crystal & symmetry & system & theory & remark & result \\
\hline
indium zinc oxide (amorphous, 2 In per 1 Zn) & - & O atom (bonded to 3 In at 2.08 to 2.14 Å), defect-free, melt-quenched sample 4 & HSE06 on r2SCAN geometries & such values missed their lab check; a learned potential made the glass & quadrupole coupling C_Q of ¹⁷O 5.75 MHz \\
cleavage by HF$_{2}$⁻ with NH$_{4}$⁺ of the Si–N bond of Si(OSiH$_{3}$)(NH$_{2}$)$_{2}$–NHSiH$_{3}$, a silicon oxynitride cluster, in aqueous medium & - & 3 more waters included explicitly, 1 mol dm⁻³ etchant with its components already associated, proceeds associatively & PBE0-D3(BJ)/SMD//B3LYP-D4 & this method missed its lab check & Gibbs energy of the third intermediate relative to the separated reactants (adduct, 25 °C) -51.6 kJ/mol; Gibbs energy of the fourth transition state relative to the separated reactants (2 H transfers, 25 °C) -11.1 kJ/mol; Gibbs energy of the fourth intermediate relative to the separated reactants (adduct, 25 °C) -16.9 kJ/mol; Gibbs energy of the fifth transition state relative to the separated reactants (Si-N breaks, 25 °C) 6.2 kJ/mol; Gibbs energy of the product complex relative to the separated reactants (25 °C) -81.8 kJ/mol \\
A-type lanthanum oxide & - & Sr$_{La}$, total spin moment of 2 μB in the +1 charge state and 1 μB in the 0 charge state & HISS & the same atoms are lower as another defect & mass-weighted displacement ΔQ between the charge states (+1/0) 3.85 amu^½ Å; largest displacement of an atom between the charge states (+1/0) 0.14 Å \\
MgZnO2 (Pmc21) with Nb on 3.12% of the Mg sites (6.6×10²⁰ cm⁻³) & - & ordered alloy, periodic array of neutral dopants, at the undoped r2SCAN lattice, no spin-orbit coupling & r2SCAN & not checked against measurements & mean energy of the lowest majority-spin Nb d level in the conduction band (above the valence band edge) 3.04 eV; bottom of the lowest majority-spin Nb d level in the conduction band (above the valence band edge) 2.99 eV; top of the lowest majority-spin Nb d level in the conduction band (above the valence band edge) 3.06 eV; filling of the lowest majority-spin Nb d level in the conduction band 100 %; share on Nb of the lowest majority-spin Nb d level in the conduction band 78 % \\
gas-phase addition of CH$_{3}$OH onto W((CH$_{3}$)$_{3}$CN)2(N(CH$_{3}$)$_{2}$)2, yielding the adduct W((CH$_{3}$)$_{3}$CNH)((CH$_{3}$)$_{3}$CN)(N(CH$_{3}$)$_{2}$)2(CH$_{3}$O) & - & - & ωB97X-D3(BJ) & - & activation entropy at 298 K and 1 bar (from separated reactants, singlet path) -201.6 J/(mol K); zero-point contribution to the activation enthalpy (from separated reactants, singlet path) -1.0 kJ/mol \\
ferroelectric LiNbO3 & R3c & Bi on Li's site & HSE06 & this charge state isn't settled & distance from the Bi atom to its nearest neighbour, O (charge +4) 2.05 Å; displacement of the Bi atom from the lattice site (charge +4) 0.01 Å; distance from the Bi atom to its nearest neighbour, O (charge +2) 2.26 Å; displacement of the Bi atom from the lattice site (charge +2) 0.28 Å \\
SiO2 on Si0.5Ge0.5(001) strained to Si & - & Si dangling bond (backed by two Si and one Ge, a centre of the Pb family) near the interface, 0.9 Å into the Si0.5Ge0.5 from interface 1, total charge 0, reaction: Si• + HCl → Si-Cl + H & HSE06 & one path at one site in one model; the released atom ends up bonded, not free; the products have a lower arrangement; not checked against measurements & reaction energy (final less initial state) -0.28 eV \\
pristine p(2×2)-reconstructed Ge(100) with buckled dimers & - & surface Ge atom (bonded to 3 Ge, and to Hf of the adsorbate; 0.4 Å below the adsorbate-free surface's top heavy atom) beside intact adsorbed HfCp(NMe2)3, at a coverage of 0.78/nm² & r2SCAN on r2SCAN+rVV10 geometries & partly dissociated, with a bond stretched by over 18% & Bader charge of Ge (ground state) -0.30 e; Bader charge of Ge (with the core hole, counting its charge) -0.54 e \\